Calculated properties

At the SevenNet-l3i5 (machine-learned potential) level, VPd3Au2 (No. 65) (lattice parameters set to TiPd3Au2 values) (remark: without LO-TO splitting) shows a highest zone-center phonon frequency of 184 cm⁻¹.
According to DFT-PBEsol, Cu2HgGeS2Se2 (No. 5) has a lowest optical phonon at the zone centre (negative if imaginary) of 39.62 cm⁻¹.